Simulation summary

When reacted BCl3 (split into BCl2 (on O) and Cl (on In)) on clean (111) facet of bixbyite-structured In$_2$O$_3$ (adsorbed at an areal density of 0.56/nm²) is calculated with r2SCAN on r2SCAN+rVV10 geometries (remark: other products may be lower), the vacuum-level shift upon adsorption (vs. the adsorbate-free surface) is 0.28 eV.